Calculated properties

Cs2FI in P4/mbm, iodine-site selenium, substituted fraction x = 1/8 by PBEsol => substitutional energy 2.37 eV
ordered PbS0.5Se0.5(11-20) surface in P3m1, t_film = 6.3 Å by LDA => VBM depth below vacuum 4.85 eV
SnGe5(001) surface in C2/m, d_slab = 10.7 Å, hydrogen termination by LDA => electron affinity 4.29 eV
YInSSe2 in R3m by PBE+D3(BJ) => conduction-band effective mass 0.61 m0
PdNi3, slab model of the (111) surface, about 8 Å thick, with gold in place of the outermost nickel by PBEsol => calculated band gap 0.00 eV
Mg4GeSiO8 in I-4, neutral oxygen-site vacancy (next to 1 Si), 28 atoms/cell by PBEsol => maximum change in position of a host atom 0.160 angstrom
BiVNa2O6 in R3 by revPBE (remark: doubtful) => conduction-band effective mass 0.57 m0
Ga2Tl2TeSe3 in Fmm2 by PW91 (remark: doubtful: it includes the strain energy of another functional's geometry) => energy of mixing ΔE_mix (reference states: TlGaTe2 and TlGaSe2, both in space group I4/mcm) 8.236 meV atom⁻¹
Na6AsPS8 in P-4, neutral arsenic-on-sulfur antisite defect (next to 1 P), 32-site supercell, all Δμ = 0 relative to the elemental phases by PBEsol => E_f 2.46 eV
WTiSi4 in Amm2 by PBEsol => enthalpy of formation -0.32 eV atom⁻¹
B1 NaBr, sodium-site lead, substituted fraction x = 1/16 by r2SCAN (remark: doubtful: it includes the strain energy of another functional's geometry) => substitutional energy 4.27 eV
ZnRu2Ge(110) surface in P4/mmm, t_film = 6.3 Å by PBEsol => surface energy γ 1.85 J/m^2
GeSnSi2O8 in Pmmm by LDA => conduction-band effective mass 0.33 m0
AlB2-type HfB2 in P6/mmm, (11-20) surface, 10.9 Å film by LDA => electronic density of states near the Fermi level (within about 0.2 eV) 0.432 states/eV per atom
Bi2OS2, nanosheet by PBE0@PBE => calculated width of the largest electronic gap close to E_F 2.059 eV, calculated HOMO-LUMO gap 2.059 eV
Ni2GeSi in Pmn21, (100) surface, 8.4 Å film by PBEsol => surface energy γ 1.92 J/m^2